With r²SCAN, we obtain for a neutral Co vacancy in CoNi3Ge4 [Pm] (32-atom cell) an average outward displacement of the defect's nearest neighbors of -0.024 Å and a max. displacement of host atoms of 0.130 Å.
With r²SCAN, we obtain for a neutral vacant Ga site (7-fold site) in orthorhombic BaCoGa4 [Pmma, No. 51] (24-atom cell) an average outward displacement of the defect's nearest neighbors of -0.041 Å and a max. displacement of host atoms of 0.219 Å.
With r²SCAN, we obtain for a neutral Zn vacancy in Ca3Ag7Zn2 [C2/m] (36-atom cell) an average outward displacement of the defect's nearest neighbors of -0.051 Å and a max. displacement of host atoms of 0.168 Å.
Calculations on a neutral Au-on-Cu antisite in RhAuCuZn [F-43m] (32-atom cell) with r²SCAN yield an average outward displacement of the defect's nearest neighbors of 0.084 Å and a max. displacement of host atoms of 0.092 Å.
With r²SCAN, we obtain for a neutral vacant Se site (7-fold site) in monoclinic K3GeSe3 [C2/m, No. 12] (28-atom cell) an average outward displacement of the defect's nearest neighbors of -0.351 Å and a max. displacement of host atoms of 0.352 Å.
Calculations on a neutral vacant Sr site in trigonal SrAu2AgZn2 [P-3m1, No. 164] (36-atom cell) with r²SCAN yield an average outward displacement of the defect's nearest neighbors of -0.026 Å and a max. displacement of host atoms of 0.149 Å.
With GGA-PBEsol, we obtain for a neutral vacant Ni site (site 1 of 4) in orthorhombic Mn2CoPt2Ni11 [Pmmm, No. 47] (32-atom cell) an average outward displacement of the defect's nearest neighbors of -0.022 Å and a max. displacement of host atoms of 0.090 Å.
With r²SCAN, we obtain for a neutral vacant As site (site 1 of 2) in monoclinic Al3P2As [Pm, No. 6] (48-atom cell) an average outward displacement of the defect's nearest neighbors of -0.220 Å and a max. displacement of host atoms of 0.400 Å.
Calculations on a neutral Ti vacancy in Ba3Ti2InO9 [P-3m1] (30-atom cell) with r²SCAN yield an average outward displacement of the defect's nearest neighbors of 0.247 Å and a max. displacement of host atoms of 0.387 Å.
With r²SCAN, we obtain for a neutral vacant Fe site (next to 8 Fe, 2 Ge and 2 Si) in tetragonal ordered Fe3Ge0.5Si0.5 [P4/mmm, No. 123] (32-atom cell) an average outward displacement of the defect's nearest neighbors of -0.030 Å and a max. displacement of host atoms of 0.059 Å.
Calculations on a neutral In vacancy (site 1 of 5) in In5Al3As8 [Pm] (32-atom cell) with GGA-PBEsol yield an average outward displacement of the defect's nearest neighbors of -0.358 Å and a max. displacement of host atoms of 0.449 Å.
Calculations on a neutral vacant Sr site (site 3 of 3) in triclinic Sr3Ga3N5 [P-1, No. 2] (44-atom cell) with HSE yield an average outward displacement of the defect's nearest neighbors of 0.141 Å and a max. displacement of host atoms of 0.466 Å.
With r²SCAN, we obtain for a neutral Co vacancy (next to 11 Co and 1 Pd) in Co8Pd [I4/mmm] (27-atom cell) an average outward displacement of the defect's nearest neighbors of -0.003 Å and a max. displacement of host atoms of 0.118 Å.
With r²SCAN, we obtain for a neutral Ca-on-Pd antisite defect (site 2 of 2) in orthorhombic Ca5Pd2Ge [Fmmm, No. 69] (32-atom cell) an average outward displacement of the defect's nearest neighbors of 0.223 Å and a max. displacement of host atoms of 0.380 Å.
Calculations on a neutral In-on-Al antisite defect in orthorhombic InGaAl2P4 [Pmm2, No. 25] (64-atom cell) with r²SCAN yield an average outward displacement of the defect's nearest neighbors of 0.144 Å and a max. displacement of host atoms of 0.148 Å.
With r²SCAN, we obtain for a neutral Cu-on-In antisite defect in monoclinic Pd4Cu3In2 [C2/m, No. 12] (36-atom cell) an average outward displacement of the defect's nearest neighbors of -0.070 Å and a max. displacement of host atoms of 0.121 Å.
With r²SCAN, we obtain for a neutral vacant In site in wurtzite indium nitride [P63mc, No. 186] (36-atom cell) an average outward displacement of the defect's nearest neighbors of 0.227 Å and a max. displacement of host atoms of 0.266 Å.
Calculations on a neutral vacant Ti site (site 1 of 3) in tetragonal Ti5WRu4 [P4/mmm, No. 123] (40-atom cell) with r²SCAN yield an average outward displacement of the defect's nearest neighbors of 0.007 Å and a max. displacement of host atoms of 0.124 Å.
With r²SCAN, we obtain for a neutral Ru-on-La antisite defect in tetragonal SrLaRu2Ge2 [P4mm, No. 99] (24-atom cell) an average outward displacement of the defect's nearest neighbors of -0.051 Å and a max. displacement of host atoms of 0.237 Å.
Calculations on a neutral Zr-on-Co antisite defect (6-fold site) in cubic Zr4Co7Ge6 [Im-3m, No. 229] (34-atom cell) with r²SCAN yield an average outward displacement of the defect's nearest neighbors of 0.107 Å and a max. displacement of host atoms of 0.107 Å.
Calculations on a neutral Ti-on-Si antisite defect (next to 2 Si, 4 Ta and 2 V) in monoclinic TiTa2VSi8 [C2, No. 5] (36-atom cell) with r²SCAN yield an average outward displacement of the defect's nearest neighbors of 0.007 Å and a max. displacement of host atoms of 0.285 Å.
Calculations on a neutral La vacancy in SrLa2Rh9 [R-3m] (36-atom cell) with r²SCAN yield an average outward displacement of the defect's nearest neighbors of -0.054 Å and a max. displacement of host atoms of 0.409 Å.
With r²SCAN, we obtain for a neutral vacant Ti site (11-fold site) in hexagonal Ti6PtTe2 [P-62m, No. 189] (27-atom cell) an average outward displacement of the defect's nearest neighbors of -0.028 Å and a max. displacement of host atoms of 0.101 Å.
Calculations on a neutral vacant Pd site in tetragonal Pd2NiZn [P4/mmm, No. 123] (32-atom cell) with GGA-PBEsol yield an average outward displacement of the defect's nearest neighbors of -0.120 Å and a max. displacement of host atoms of 0.128 Å.
With GGA-PBEsol, we obtain for a neutral O vacancy (site 2 of 6) in Ca2AgTeO6 [P1] (30-atom cell) an average outward displacement of the defect's nearest neighbors of -0.006 Å and a max. displacement of host atoms of 1.881 Å.
Calculations on a neutral Ge-on-Ni antisite defect (site 2 of 4) in monoclinic Ti5Ni5Ge6 [Pm, No. 6] (32-atom cell) with r²SCAN yield an average outward displacement of the defect's nearest neighbors of 0.139 Å and a max. displacement of host atoms of 0.456 Å.
Calculations on a neutral Hf-on-Ta antisite defect in cubic ordered Hf0.5Zr0.5Ta2 [F-43m, No. 216] (24-atom cell) with r²SCAN yield an average outward displacement of the defect's nearest neighbors of 0.076 Å and a max. displacement of host atoms of 0.109 Å.
With r²SCAN, we obtain for a neutral Se-on-Ag antisite defect in monoclinic Rb2ThAg2Se4 [C2/m, No. 12] (27-atom cell) an average outward displacement of the defect's nearest neighbors of 0.166 Å and a max. displacement of host atoms of 1.091 Å.
Calculations on a neutral vanadium-on-Pd antisite defect (site 1 of 4) in tetragonal Hf2VPd9 [P4/mmm, No. 123] (24-atom cell) with GGA-PBEsol yield an average outward displacement of the defect's nearest neighbors of -0.018 Å and a max. displacement of host atoms of 0.039 Å.
Calculations on a neutral Sb-on-Cd antisite defect in orthorhombic Ca2CdSbBi [Cmc21, No. 36] (30-atom cell) with r²SCAN yield an average outward displacement of the defect's nearest neighbors of 0.212 Å and a max. displacement of host atoms of 0.489 Å.
With r²SCAN, we obtain for a neutral Cu-on-Co antisite defect (next to 2 Ag, 4 Co and 6 Cu) in monoclinic Co3Ag2Cu3 [Cm, No. 8] (24-atom cell) an average outward displacement of the defect's nearest neighbors of 0.003 Å and a max. displacement of host atoms of 0.039 Å.
With r²SCAN, we obtain for a neutral vacant P site (next to 4 B) in orthorhombic AlB2P3 [Pmm2, No. 25] (48-atom cell) an average outward displacement of the defect's nearest neighbors of 0.432 Å and a max. displacement of host atoms of 0.471 Å.